Simulation summary

* MnAl2O4 spinel [#227]: PW91 maximum spin magnetic moment on a single atom 4.493 Bohr magnetons [experiment: ordered moment = 3.3 μB (spinel, for Mn, neutron diffraction)]
* V2H [#141]: PBE mean density of states in a window of roughly ±0.4 eV centred on EF 0.691 states/eV per atom
* Si3GeC4 [#215], point defect Sb_Ge, on 1 of 4 sublattice sites: PBEsol+D3(BJ) (remark: doubtful: it includes the strain energy of another functional's geometry) energy of substitution 3.02 eV
* TaNbW2Se3S5 [Pm]: r²SCAN+D3(BJ) ρ 7.300 g/cm^3, average nearest-neighbor distance ⟨dNN⟩ 2.460 Å, a-axis length 5.711 Å, lattice parameter b 3.295 Å, c lattice constant 12.55 Å, angle between the a and c axes of the conventional cell 90.32 deg
* LaFe2Si2 [#139], (100) surface plane, 8.1 Å thick layer: PBE (remark: doubtful) average nearest-neighbor distance ⟨dNN⟩ 2.409 Å, film thickness measured between the outermost atomic centers 6.231 Å, minimum distance between any two atoms 2.235 Å
* PbGeCSi [#160], point defect P_C, doped with 14.3% phosphorus: PBE a-axis length 3.927 Å, c lattice constant 19.16 Å, d_avg (doped site to nearest atom) 2.254 Å, relative change in mean atomic volume 4.075 %
* ZnMgSeTe [#156], neutral point defect Mg_Zn, 36 atoms/cell: PBE+D3 calculated largest Eg near the Fermi energy 0.578 eV, calculated E_gap (HOMO-LUMO) 0.578 eV
* AlGaMgO4 [#74]: MACE-MPA-0 (machine-learned potential) V/N 10.2 Å3/atom